DFT results

- Si28B24N54C8H10 model of amorphous SiBCN with 8 at.% hydrogen, reaction B-C + H2 → B-H + H-C of one molecule with one B-C bond, at one 1.61 Å bond picked as typical, with the attacked B bonded to 2 N and 1 C, and the leaving C to 1 B and 3 Si at angles of 102°, 110° and 132° to the bond, with the molecule beside it, before it reacts: r2SCAN+rVV10 (remark: the glass is a bond-switching model) Bader effective charge of the B being attacked 2.17 e, Bader charge of the leaving carbon -2.75 e, net Bader charge on the reacting molecule's attacking H 0.02 e, AIM charge on the hydrogen atom being transferred -0.02 e
- BPSG oxide with atomic ratios B/Si = 3/14 and P/Si = 2/14 (simulation cell Si28B6P4O75), reaction B-O + H2O → B-OH + H-O of one molecule with one B-O bond, at the TS of one bond taken as typical, 1.37 Å long, attacked B 3-fold coordinated by O, leaving O attached to 1 B and 1 Si at 138° from the bond: r2SCAN+rVV10 (remark: the glass is a bond-switching model) Bader effective charge of the B being attacked 2.44 e, Bader charge of the leaving oxygen -1.55 e, net atomic charge of the molecule's O from Bader analysis -1.36 e, AIM charge on the hydrogen atom being transferred 0.65 e